Computed values

Cs3KAg2P2 (Pm); PET-OMat-S+D3(BJ) (machine-learned potential); enthalpy of formation -0.30 eV/atom
YPdRhGe2 (I-4m2); DFT (PBEsol); enthalpy of formation -0.86 eV/atom
La4Zn4As3P (Imm2); HSE06 hybrid DFT; enthalpy of formation -0.97 eV/atom
LiAuTe (P63mc); PET-MAD-S 1.6 (machine-learned potential); enthalpy of formation -0.57 eV/atom